First-principles data

At the transition-state theory on optB88-vdW//r²SCAN+rVV10 level, the reaction MoOCl4 → MoOCl3* + Cl* at a full inhibitor layer of bis(dimethylamino)dimethylsilane (bound by SiMe2(NMe2)2 → SiC4H12N* + C2H6N*; 1.3 per nm²) on clean tungsten (110) surface (A = 1.48 nm², P = 10 Pa) (remark: not checked against measurements; from a constrained structure, not a true saddle; other bonds change too; with estimated vibrations) shows a log10 of the reverse rate constant in s⁻¹ (400 °C) of 7.4.